Computed values

Zn4S2TeSe (P-4m2), (1,1) superlattice by DFT-PBE (remark: doubtful) -> hole mass (harmonic mean over directions) 0.286 m_e